ωB97X-D3(BJ) run on gaseous BuPO3H2, name: butylphosphonic acid finished: zero-point energy = 4.309 eV
ωB97X-D3(BJ) run on gaseous IrO2F⁺, doublet, cation of: fluorodioxoiridium finished: zero-point energy = 0.209 eV
ωB97X-D3(BJ) run on gaseous ZrCl2(OH)2⁺, doublet, cation of: dichlorodihydroxozirconium finished: zero-point energy = 0.773 eV, harmonic frequency of the softest vibrational mode = 81 cm⁻¹, maximum harmonic vibrational wavenumber = 3902 cm⁻¹
ωB97X-D3(BJ) run on gaseous Si(NH2)(OMe)3⁺, doublet, cation of: aminotrimethoxysilane finished: zero-point energy = 4.206 eV